DFT results

crystal	space group	case	method	remark	result
rhombohedral Mg2Ni3As	R-3m, #166	neutral Ni vacancy defect, cell size N_atoms = 24	LDA	-	density of states within about 0.4 eV of the Fermi level 0.512 states/eV per atom
trigonal NbW4CN4	P3m1, #156	B atom occupying a N lattice site (site 2 of 4), site fraction 1/16	HSE	-	density of states within about 0.4 eV of the Fermi level 0.309 states/eV per atom
La2Cu2O5	Pbam	In substituting for Cu, 1 in 8	r²SCAN	-	density of states within about 0.4 eV of the Fermi level 0.209 states/eV per atom
(100)-oriented monoclinic CsCaMnCl6 surface	C2, #5	13.8 Å thick	N12	-	ionization energy 6.39 eV
tetragonal Fe6GaGe	P4/mmm, #123	-	r²SCAN	-	density of states within about 0.4 eV of the Fermi level 0.758 states/eV per atom; spin polarisation near the Fermi level -49.78 %; largest spin moment on one atom 2.553 μB
tetragonal Cs2HfBrI5	I4mm, #107	neutral H interstitial, pure-element reservoirs, 36-atom supercell	SOGGA	doubtful: it includes the strain energy of another functional's geometry	formation energy 1.91 eV
monoclinic ordered Hf0.4Zr0.6Se0.8Te1.2	Cm, #8	two-dimensional crystal, 2-layer-thick film	r2SCAN+D3(BJ)	-	mean distance to the nearest neighbour 2.757 Å; height between the outermost atoms 10.34 Å; mean spacing of the layers 6.639 Å
tetragonal CaCoCuGe2	I-4m2, #119	neutral Ge antisite on the Co site, cell size N_atoms = 25	GGA-PBEsol	-	density of states within about 0.4 eV of the Fermi level 0.567 states/eV per atom; spin polarisation near the Fermi level -8.75 %; largest spin moment on one atom 0.342 μB